Simulation summary

r2SCAN run on Y(HSO4)3·H2O (space group P-1, triclinic) finished: formation energy = -1.63 eV/atom
r2SCAN run on La5MgAg4 (space group P4/mmm, tetragonal) finished: formation energy = -0.23 eV/atom
r2SCAN run on ScCo3Ru3P4 (space group P-6m2, hexagonal) finished: formation energy = -0.75 eV/atom
r2SCAN run on YPd4In2Ga (space group R-3m) finished: formation energy = -0.69 eV/atom
r2SCAN run on Sr3Rh2Ge7 (space group Cmmm, orthorhombic) finished: formation energy = -0.51 eV/atom
r²SCAN+rVV10 run on Y4Bi2N (space group I4/mmm, tetragonal) finished: formation energy = -1.15 eV/atom
r2SCAN run on Ni12Pt3Zn (space group P4/mmm, tetragonal) finished: formation energy = -0.09 eV/atom
r2SCAN run on RbK2CdH5 (space group I4/mcm) finished: formation energy = -0.26 eV/atom
r2SCAN run on Hf3TaAl8 (space group R3m, rhombohedral) finished: formation energy = -0.44 eV/atom
r²SCAN+rVV10 run on FrRbTiSe3 (space group C2/m, monoclinic) finished: formation energy = -1.45 eV/atom
r2SCAN run on ScCoRuAl (space group F-43m, cubic) finished: formation energy = -0.50 eV/atom
r²SCAN+rVV10 run on K2CePd3S6 (space group Fmmm) finished: formation energy = -1.16 eV/atom
r2SCAN run on RbLi(NO3)2 (space group C2/c, monoclinic) finished: formation energy = -1.01 eV/atom
r2SCAN run on Ba3Gd2IrO9 (space group P-3m1, trigonal) finished: formation energy = -2.74 eV/atom
r2SCAN run on La2(CN2)3 (space group R-3c, rhombohedral) finished: formation energy = -0.88 eV/atom; vs lab value: La2(CN2)3 (phase not stated): formation enthalpy -229 kcal/mol, or -0.903 eV/atom (298 K)
r2SCAN run on TlPbGaF6 (space group P312, trigonal) finished: formation energy = -2.55 eV/atom
r²SCAN+rVV10 run on Pa3IBr7 (space group P3m1) finished: formation energy = -1.45 eV/atom
r²SCAN+rVV10 run on C12H12N10NiO4S2 (space group P-1) finished: formation energy = -0.22 eV/atom
r²SCAN+rVV10 run on KCd4Sb3 (space group R-3m) finished: formation energy = -0.24 eV/atom
r²SCAN+U run on K3Mg2MnF9 (space group P-3m1, trigonal) finished: formation energy = -3.40 eV/atom
r2SCAN run on Hf2CrB6 (space group P6/mmm, hexagonal) finished: formation energy = -0.77 eV/atom
r²SCAN+rVV10 run on Ba12PdAu5 (space group C2/m) finished: formation energy = -0.49 eV/atom
r2SCAN run on Ti2V3Al3 (space group Pmmm, orthorhombic) finished: formation energy = -0.28 eV/atom
r2SCAN run on Ni5CuSb2 (space group I4/mmm) finished: formation energy = -0.05 eV/atom
r2SCAN run on CaLa2Au6 (space group P6/mmm, hexagonal) finished: formation energy = -0.83 eV/atom
r²SCAN+rVV10 run on CdZnAsI (space group R3m, rhombohedral) finished: formation energy = -0.34 eV/atom
r2SCAN run on Ce3Rh2Si2 (space group Pbcm, orthorhombic) finished: formation energy = -0.91 eV/atom
r2SCAN run on Nb2NiAu (space group P4/mmm) finished: formation energy = -0.13 eV/atom
r2SCAN run on Rb4NaCd3F12 (space group Im-3m, cubic) finished: formation energy = -2.64 eV/atom
r2SCAN run on Ca2Pd6Sb3 (space group P-62m) finished: formation energy = -0.68 eV/atom
r2SCAN run on Mo2CoIr5 (space group Amm2, orthorhombic) finished: formation energy = -0.29 eV/atom
r2SCAN run on BaPuN2 (space group P63/mmc, hexagonal) finished: formation energy = -1.20 eV/atom